## hydroxylated monoclinic HfO2(-111) surface with terminal and bridging OH densities of 2.3 and 2.3 nm⁻², respectively, reaction O-SiH2(NHtBu)* + H2O → O-SiH2(OH)* + tBuNH2 (co-reactant's ligand exchange; following O-H* + SiH2(NHtBu)2 → O-SiH2(NHtBu)* + tBuNH2; the grafted Si is bonded to two O of the surface), 1.31 nm² surface cell
transition-state theory on ωB97M-V//r2SCAN+rVV10 results
remark: r2SCAN+rVV10 missed its lab check on barriers; a higher saddle may lie on the way; the barrier may be largely the molecule's release from another site
log10 of the rate of crossing the barrier in s⁻¹ (from the gas at 1 Torr, per free site, 400 °C): -4.0
log10 of the rate constant of crossing the barrier in s⁻¹ (from the adsorbed state, 100 °C): -15.0
log10 of the rate constant of crossing the barrier in s⁻¹ (from the adsorbed state, 200 °C): -9.1
log10 of the rate constant of crossing the barrier in s⁻¹ (from the adsorbed state, 300 °C): -5.2
log10 of the rate constant of crossing the barrier in s⁻¹ (from the adsorbed state, 400 °C): -2.5